Calculated properties

Co5RhPt2 (space group No. 107) | r2SCAN | Pt-site Vzz: 4.25 ×10²¹ V/m² | EFG asymmetry parameter η at the Pt site: 0.79
Sr2IrCu (space group No. 160) | r²SCAN+rVV10 | Ir-site Vzz: 14.7 ×10²¹ V/m² | EFG asymmetry parameter η at the Ir site: 0.00 | Ir quadrupolar coupling magnitude: 291 MHz | maximum iridium nuclear quadrupole resonance (NQR) frequency: 145 MHz
NiPtAu2Sn6 (space group No. 14) | r2SCAN | Pt-site Vzz: 11.8 ×10²¹ V/m² | EFG asymmetry parameter η at the Pt site: 0.18
La2RuIrP2O2 (space group No. 115) | r2SCAN | Ru-site Vzz: 0.54 ×10²¹ V/m²
NiAuAs2 (space group No. 164) | r2SCAN | Au-site Vzz: -16.9 ×10²¹ V/m² | EFG asymmetry parameter η at the Au site: 0.00
Y2Cu2Au (space group No. 127) | r2SCAN | Au-site Vzz: 24.5 ×10²¹ V/m² | EFG asymmetry parameter η at the Au site: 0.00 | Au quadrupolar coupling magnitude: 324 MHz | maximum gold nuclear quadrupole resonance (NQR) frequency: 162 MHz
BaAuSn2 (space group No. 15) | r2SCAN | Au-site Vzz: 10.8 ×10²¹ V/m² | EFG asymmetry parameter η at the Au site: 0.54
MoCrRuPt (space group No. 47) | r2SCAN | Ru-site Vzz: -2.98 ×10²¹ V/m²